[G0W0 from r²SCAN] InMg2SbO6 (R3): calculated Eg,dir − Eg (G0W0, no excitonic effects) = 0.11 eV